First-principles data

amorphous In-Ga-Zn oxide (In:Ga:Zn = 3:1:2), O atom (bonded to 2 In and 1 Ga; to 3 In and 1 Ga without the defect; 2.89 Å from the defect) at interstitial H (charge +1; as a hydroxyl; nearest metals In at 2.6 Å, In at 2.7 Å, Ga at 2.9 Å, In at 3.0 Å and Ga at 3.1 Å) | LAK on r2SCAN geometries (remark: such values missed their lab check; a learned potential made the glass) | NQCC C_Q for ¹⁷O: -3.82 MHz
amorphous gallium zinc oxide with an atomic Ga:Zn ratio of 1:1, O atom (bonded to 1 Ga and 2 Zn at 1.83 to 1.93 Å), defect-free, quenched sample 2 | HSE06 on r2SCAN geometries (remark: such values missed their lab check; a learned potential made the glass) | NQCC C_Q for ¹⁷O: 5.20 MHz
amorphous multicomponent oxide with In, Ga and Zn cations in a mole ratio of 2:2:1, O atom (bonded to 2 In and 2 Ga; 3.67 Å from the defect) at interstitial H (charge -1; as H on metal; nearest metals Ga at 1.8 Å, In at 2.0 Å, In at 2.7 Å, In at 3.0 Å and Ga at 3.0 Å) | LAK on r2SCAN geometries (remark: such values missed their lab check; a learned potential made the glass; usually not the lowest form at this charge) | NQCC C_Q for ¹⁷O: -2.36 MHz
amorphous In-Ga oxide (In:Ga = 2:1), O atom (bonded to 3 In and 1 Ga; 2.82 Å from the defect) at an O vacancy holding two H (charge 0; as two H on metals; the missing O was bonded to 3 In and 1 Ga; nearest metals Ga at 1.9 Å, In at 2.2 Å, In at 2.3 Å, In at 2.5 Å and In at 3.4 Å) | LAK on r2SCAN geometries (remark: such values missed their lab check; a learned potential made the glass) | NQCC C_Q for ¹⁷O: 2.20 MHz
amorphous In-Ga-Zn oxide (In:Ga:Zn = 4:1:1), O atom (bonded to 4 In; 3.42 Å from the defect) at an O vacancy holding one H (charge -1; as H on metal; the missing O was bonded to 2 In and 1 Ga; nearest metals In at 1.7 Å, In at 1.8 Å, In at 2.1 Å, In at 3.0 Å and In at 3.6 Å) | DFT-r2SCAN (remark: such values missed their lab check; a learned potential made the glass; it may ionize in a larger cell; metals trap two of the electrons, and in HSE06 such forms are almost never as stable as charge +1; the sign means little, as η is near 1) | NQCC C_Q for ¹⁷O: 2.93 MHz | asymmetry η_Q of the quadrupole coupling tensor: 0.92
a-InGaZnO4, O atom (neighbours Zn at 2.05 Å (which has 5 O), In at 2.12 Å (5 O), In at 2.18 Å (5 O), In at 2.27 Å (5 O); 2.72 Å from the defect) at an O vacancy holding one H (charge +1; as H on metal; the missing O was bonded to 3 In and 1 Zn; nearest metals In at 2.1 Å, In at 2.3 Å, In at 2.4 Å, Zn at 2.4 Å and Zn at 3.0 Å) | LAK on r2SCAN geometries (remark: such values missed their lab check; a learned potential made the glass) | NQCC C_Q for ¹⁷O: 1.39 MHz | asymmetry η_Q of the quadrupole coupling tensor: 0.77
amorphous multicomponent oxide with In, Ga and Zn cations in a mole ratio of 1:2:1, O atom (bonded to 1 In, 1 Ga and 1 Zn; 3.39 Å from the defect) at an O vacancy (charge 0; the missing O was bonded to 2 Ga and 1 Zn; nearest metals Ga at 1.5 Å, Ga at 1.6 Å, Zn at 2.1 Å, Zn at 3.4 Å and Ga at 3.5 Å) | LAK on r2SCAN geometries (remark: such values missed their lab check; a learned potential made the glass) | NQCC C_Q for ¹⁷O: 4.62 MHz
a-In2O3, O atom (bonded to 4 In; to 3 In without the defect; 3.40 Å from the defect) at an O vacancy holding one H (charge -1; as H on metal; the missing O was bonded to 3 In; nearest metals In at 1.8 Å, In at 1.9 Å, In at 2.2 Å, In at 3.5 Å and In at 3.5 Å) | HSE06 on r2SCAN geometries (remark: such values missed their lab check; a learned potential made the glass; it may ionize in a larger cell; metals trap two of the electrons, and in HSE06 such forms are almost never as stable as charge +1) | NQCC C_Q for ¹⁷O: -2.96 MHz